First-principles data

orthorhombic Al2O3 in Pna2_1 by HSE06 (on a learned potential's structures, which DFT didn't relax again where its forces were small, with any size correction from that potential's own relaxations, and in HSE06's lattice) (remark: here with no correction for the supercell's size) → copper interstitial migration energy along the most favorable pathway (HSE06) 1.26 eV